compound; space group; system; theory; remark; theoretical electronic band gap [eV]
Hg3SbI3; Pm; -; mBJ; -; 0.8
CrNi2S4; P-1, #2; -; PBEsol+DMFT; not the ground state; 0.0
CuGaP2Se6; P-31c, #163; on the lattice of AgGaP2Se6; GW (G0W0 from HSE06); -; 1.3
LaSnTe3; P-31m, #162; -; HSE06+D3; -; 1.1
AgGaHg2SSe3; Cm, #8; -; GW (G0W0 from HSE06); -; 0.7
AgSbS16F6; C2/c; at 0.5 GPa; r2SCAN+D3(BJ); -; 2.8
Bi2FeO6; Pnnm, #58; at 10 GPa; DFT-HSE06; -; 0.0
BaNiGa2; Cmcm; +3.38% shear strain between [001] and [010]; DFT-r2SCAN; -; 0.0
Pt4Al5In; Cm; -; optB86b-vdW; -; 0.0
As2In2Sr; R-3m, #166; on the lattice of SrAl2As2; DFT-r2SCAN; -; 0.8
Sc4Ru3Pd; P4/mmm; -; DFT-HSE06; -; 0.0
BiIn; P4/nmm, #129; -3.6% biaxial strain in the (100) plane, other dimensions held; DFT-r2SCAN; -; 0.0
Nb2Si6Ta; C222, #21; -; vdW-DF-cx; -; 0.0
RuSn2; I4/mcm, #140; -0.8% uniaxial strain along [100]; DFT-r2SCAN; -; 0.0
CoIrRuTi; F-43m, #216; -; DFT-PBEsol; -; 0.0
MoTe8W3; Imm2, #44; -; PBE0; -; 1.9